crystal	system	method	remark	result
protonolysis reaction Ta(CH₃)Cl₂I₂(g) + HI(g) → TaCl₂I₃(g) + CH₄(g)	-	r2SCAN-D4//ωB97X-D3(BJ)	the same calculation in ωB97M-V missed its lab check on activation energies	enthalpy of the singlet transition state relative to the separated reactants at 298 K 27.6 kJ mol⁻¹
the gas-phase protolysis Rh(EtCp)(chd) + HBr → Rh(chd)Br + EtCpH	EtCpH: 1-ethylcyclopentadiene, chd: 1,3-cyclohexadiene	r2SCAN-D4//ωB97X-D3(BJ)	the same calculation in ωB97M-V missed its lab check on activation energies; the saddle lies below the separated products	enthalpy of the singlet transition state relative to the separated reactants at 298 K 36.8 kJ mol⁻¹
gas-phase oxidative addition Ir(EtCp)(CO) + CH4 → IrH(EtCp)(CH3)(CO)	-	ωB97M-V//ωB97X-D3(BJ)	this method missed its lab check on activation energies; strong spin-orbit coupling is left out	enthalpy barrier at 298 K with respect to the free reactants on the triplet potential energy surface 144.0 kJ mol⁻¹
protonolysis reaction RuCl₂(CO)₃(g) + HI(g) → RuClI(CO)₃(g) + HCl(g)	-	PW6B95-D3(BJ)//ωB97X-D3(BJ)	the same calculation in ωB97M-V missed its lab check on activation energies; the saddle lies below the separated products	enthalpy of the singlet transition state relative to the separated reactants at 298 K -69.2 kJ mol⁻¹
protonolysis reaction Ga(C₂H₅)₃(g) + CH₃SH(g) → Ga(C₂H₅)₂(CH₃S)(g) + C₂H₆(g)	-	PW6B95-D3(BJ)//ωB97X-D3(BJ)	the same calculation in ωB97M-V missed its lab check on activation energies	enthalpy of the singlet transition state relative to the separated reactants at 298 K 29.3 kJ mol⁻¹
the gas-phase protolysis Rh(CH2CHCHCH2)Cp + CH3C(O)OH → Rh(CH2CHCHCH2)(CH3C(O)O) + CpH	-	PBE0-D3(BJ)//ωB97X-D3(BJ)	the same calculation in ωB97M-V missed its lab check on activation energies	enthalpy of the singlet transition state relative to the separated reactants at 298 K 106.7 kJ mol⁻¹
gas-phase reaction Ru(C2H5)Cp(CO) + Si(NH2)(OSiH3)3 → RuH(NHSi(OSiH3)3)(C2H5)Cp(CO)	second reactant: a molecular model of an amino group on oxide; surface modeled: silicon oxynitride	PW6B95-D3(BJ)//ωB97X-D3(BJ)	not checked against measurements	enthalpy of the singlet transition state relative to the separated reactants at 298 K 63.8 kJ mol⁻¹
VCl₄ + HN(CH₃)₂ → V(N(CH₃)₂)Cl₃ + HCl (protonolysis, gas phase)	-	PW6B95-D3(BJ)//ωB97X-D3(BJ)	the same calculation in ωB97M-V missed its lab check on activation energies	enthalpic barrier at 298 K from infinitely separated reactants along the doublet reaction path 25.4 kJ mol⁻¹
protonolysis reaction Sn(CH₃)₂Cl₂(g) + HCl(g) → Sn(CH₃)Cl₃(g) + CH₄(g)	-	CCSD(T)//ωB97X-D3(BJ)	the same calculation in ωB97M-V missed its lab check on activation energies; its basis overbinds saddles with such heavy atoms, so the barrier is probably too low	enthalpy of the singlet transition state relative to the separated reactants at 298 K 122.3 kJ mol⁻¹
the gas-phase protolysis SiBr2I2 + HI → SiBrI3 + HBr	-	CCSD(T)//ωB97X-D3(BJ)	the same calculation in ωB97M-V missed its lab check on activation energies; its basis overbinds saddles with such heavy atoms, so the barrier is probably too low	enthalpy of the singlet transition state relative to the separated reactants at 298 K 170.6 kJ mol⁻¹
oxidative addition Pt(CH₂CHCH₂)₂(g) + CH₃CH₂I(g) → Pt(CH₂CHCH₂)₂(C₂H₅)I(g)	-	PW6B95-D3(BJ)//ωB97X-D3(BJ)	the same calculation in ωB97M-V missed its lab check on activation energies; backside and radical paths weren't searched	enthalpy of the singlet transition state relative to the separated reactants at 298 K 124.3 kJ mol⁻¹
gas-phase insertion Pt(CH3)3Cp + SiHCl → Pt(SiHClCH3)(CH3)2Cp	-	PBE0-D3(BJ)//ωB97X-D3(BJ)	the same calculation in ωB97M-V missed its lab check on activation energies	enthalpy of the singlet transition state relative to the separated reactants at 298 K -3.5 kJ mol⁻¹